DFT results

Compound  System  Method  Remark  Polar displacement in the film's middle as a share of the bulk's (along the bulk's direction) [%]  Polar displacement of the cations relative to the anions in the film's middle (in-plane magnitude) [Å]  Polar displacement of the cations relative to the anions in the film's middle (toward the positive face) [Å]
unsupported 8-cation-layer (101) slab cleaved from ferroelectric o-Hf0.5Zr0.5O2 (Pca21)  polar axis c, Hf and Zr in alternate planes, with 2 H2O taken up on each face and 1 × (H⁺ taken off on the positive face and H⁺ added on the negative face) per 37 Å² cell  r2SCAN+rVV10  not checked against measurements  106  0.212  0.222
a free-standing (111) film of 5 cation layers cut from polar orthorhombic (Pca21) ZrO2  polar axis c, with 1 H2O taken up on each face and 1 × (H⁺ taken off on the positive face and H⁺ added on the negative face) per 46 Å² cell  r2SCAN+rVV10  not checked against measurements  103  0.236  0.181